First-principles data

Within DFT (PBEsol), NiCuIn [P3m1] (at 15 gigapascals) is found to have a cell length a of 4.153 Å, a lattice parameter c of 10.25 Å, a crystallographic density Dx of 10.29 g cm⁻³, an average nearest-neighbor distance ⟨dNN⟩ of 2.492 Å, a shortest bond length from Cu to its first coordination sphere of 2.510 Å and a distance from Cu to its farthest first-shell neighbor of 2.977 Å.
InB2P3 [R3] (+2% biaxial strain in the (11-20) plane) was studied in DFT (PBE), where its volume per atom equals 17 Å^3/atom.
Within DFT-LDA, Se3Cl2 [P21/c] (uniaxial strain ∥ [100]: +2.4%, transverse dimensions constant) is found to have a total energy per atom referenced to zero strain of 1.002 meV per atom and a uniaxial stress (tension positive) of 0.666 GPa.
Within PET-OMat-S (machine-learned potential), TaNbAl6 [C2/m] is found to have a bulk modulus K of 126 GPa.